Calculated properties

rev-vdW-DF2 run on r-BN (space group R3m), +2% axial strain in the [112̄0] direction finished: energy difference ΔE with respect to the unstrained lattice = 8.909 meV per atom, stress along the uniaxial loading direction (positive for tension) = 15.97 GPa
GFN1-xTB (tight binding) run on rhombohedral ordered Sn₀.₅Ge₀.₂₅Si₀.₂₅ (space group R3m), (0001) plane strained biaxially by +3%, remaining dimensions unchanged finished: energy difference ΔE with respect to the unstrained lattice = 21.91 meV per atom, mean in-plane stress (negative in compression) = 3.913 GPa
GFN1-xTB (tight binding) run on orthorhombic Sn₃Si₂Ge (space group Imm2), (001) biaxial strain, ε = -1% finished: energy difference ΔE with respect to the unstrained lattice = 1.445 meV per atom, mean in-plane stress (negative in compression) = -0.842 GPa
r2SCAN+rVV10 run on trigonal NaInSe₂ (space group P3̄m1), (0001) plane strained biaxially by -3%, remaining dimensions unchanged finished: energy difference ΔE with respect to the unstrained lattice = 18.80 meV per atom, mean in-plane stress (negative in compression) = -4.519 GPa
mBEEF run on PbTi2SnO6 (space group Amm2), +3.6% biaxial strain in the (001) plane, other dimensions held finished: energy difference ΔE with respect to the unstrained lattice = 24.95 meV per atom, mean in-plane stress (negative in compression) = 7.878 GPa
WC run on orthorhombic ordered Rb₀.₇₅K₀.₂₅I (space group Cmmm), (001) plane strained biaxially by -3%, remaining dimensions unchanged finished: energy difference ΔE with respect to the unstrained lattice = 7.726 meV per atom, mean in-plane stress (negative in compression) = -0.953 GPa
rVV10 run on Y2In2Se5S (space group Cm), -3% uniaxial strain along [001] finished: energy difference ΔE with respect to the unstrained lattice = 4.151 meV per atom, stress along the uniaxial loading direction (positive for tension) = -1.483 GPa
r²SCAN run on ScZrTaO6 (space group P42nm), -1.2% biaxial strain in the (001) plane finished: energy difference ΔE with respect to the unstrained lattice = 4.058 meV per atom, mean in-plane stress (negative in compression) = -4.508 GPa
GGA-PBEsol run on chalcopyrite ZnSnP₂, (001) biaxial strain, ε = +1% finished: energy difference ΔE with respect to the unstrained lattice = 1.413 meV per atom, mean in-plane stress (negative in compression) = 1.054 GPa
GGA-PBEsol run on ZnGeN2 (space group I-42d), +1% biaxial strain in the (001) plane finished: energy difference ΔE with respect to the unstrained lattice = 1.355 meV per atom, mean in-plane stress (negative in compression) = 2.234 GPa
r2SCAN+rVV10+SOC run on orthorhombic Ta₃Mn₃Ir₃Al₂Tl (space group Imm2), (001) biaxial strain, ε = -1.5% finished: energy difference ΔE with respect to the unstrained lattice = 8.191 meV per atom, mean in-plane stress (negative in compression) = -6.060 GPa
GGA-PBEsol run on double perovskite Sr2AlTaO6 (space group Fm-3m), +2.4% uniaxial strain along [001] finished: energy difference ΔE with respect to the unstrained lattice = 4.845 meV per atom, stress along the uniaxial loading direction (positive for tension) = 5.480 GPa
r²SCAN run on Sc3InN4 (space group I4/mmm), -1% uniaxial strain along [001] finished: energy difference ΔE with respect to the unstrained lattice = 1.221 meV per atom, stress along the uniaxial loading direction (positive for tension) = -3.124 GPa
GGA-PBEsol run on tetragonal BeTe (space group P4₂/mnm), +1% axial strain in the [110] direction finished: energy difference ΔE with respect to the unstrained lattice = 0.397 meV per atom, stress along the uniaxial loading direction (positive for tension) = 0.556 GPa
PET-OMAD-S (machine-learned potential) run on tetragonal TiNbRu₂ (space group P4/mmm), [100], [001] shear strain component = +1.2% finished: energy difference ΔE with respect to the unstrained lattice = 0.518 meV per atom, shearing stress = 0.932 GPa
GGA-PBEsol run on rhombohedral ordered In₀.₆Ga₀.₄P₀.₆Sb₀.₄ (space group R3m), +3% [11̄00] uniaxial strain, lateral dimensions fixed finished: energy difference ΔE with respect to the unstrained lattice = 6.850 meV per atom, stress along the uniaxial loading direction (positive for tension) = 2.665 GPa
r2SCAN+D3(BJ) run on rhombohedral Li₂AgBiBr₆ (space group R3), (0001) biaxial strain, ε = +3% finished: energy difference ΔE with respect to the unstrained lattice = 6.298 meV per atom, mean in-plane stress (negative in compression) = 1.208 GPa
r2SCAN+D4 run on orthorhombic ordered In₀.₂₅Al₀.₇₅Sb (space group Pmm2), +1.6% axial strain in the [100] direction finished: energy difference ΔE with respect to the unstrained lattice = 1.883 meV per atom, stress along the uniaxial loading direction (positive for tension) = 1.229 GPa
r²SCAN run on rhombohedral ordered In₀.₄Al₀.₆N (space group R3m), (0001) biaxial strain, ε = +2% finished: energy difference ΔE with respect to the unstrained lattice = 11.14 meV per atom, mean in-plane stress (negative in compression) = 6.975 GPa
GGA-PBEsol run on weberite-type La₃TaO₇, -3% axial strain in the [010] direction finished: energy difference ΔE with respect to the unstrained lattice = 6.096 meV per atom, stress along the uniaxial loading direction (positive for tension) = -4.510 GPa
PET-OMat-S (machine-learned potential) run on orthorhombic MnCo (space group Pmma), (001) biaxial strain, ε = +0.5% finished: energy difference ΔE with respect to the unstrained lattice = 0.639 meV per atom, mean in-plane stress (negative in compression) = 1.980 GPa
GGA-PBEsol run on tetragonal scheelite BiVO₄, (001) biaxial strain, ε = -1% finished: energy difference ΔE with respect to the unstrained lattice = 1.782 meV per atom, mean in-plane stress (negative in compression) = -2.294 GPa
HSE run on rhombohedral Pd₃Si₂ (space group R3̄m), (0001) biaxial strain, ε = -2.4% (remark: doubtful) finished: energy difference ΔE with respect to the unstrained lattice = 13.91 meV per atom
r²SCAN run on monoclinic ordered Cd₀.₂₅Hg₀.₂₅Zn₀.₅S (space group Cm), -1.5% axial strain in the [010] direction finished: energy difference ΔE with respect to the unstrained lattice = 1.050 meV per atom, stress along the uniaxial loading direction (positive for tension) = -1.000 GPa